## hydroxyl-covered hexagonal La₂O₃(0001) bearing 10.0 OH groups per square nanometer, Hf atom (in C6H17HfN2O; bonded to 2 N and O, and to 3 O of the surface) of the adsorbed product of the step O-Hf(NEtMe)3* + H2O → O-Hf(NEtMe)2(OH)* + HNEtMe (earlier: Hf(NEtMe)4 binds at O-H and loses NEtMe as HNEtMe), surface concentration Γ = 0.83 nm⁻²
r²SCAN+rVV10 results
remark: one of several forms of this termination; the surface is metastable, as it has a lower form; the product may have lower forms
shortest bond length Hf-N: 2.06 Å
longest bond length Hf-N: 2.15 Å
bond length Hf-O: 2.08 Å
shortest bond length Hf-O (to the surface): 1.99 Å
longest bond length Hf-O (to the surface): 2.63 Å
height above the adsorbate-free surface's top heavy atom: 1.2 Å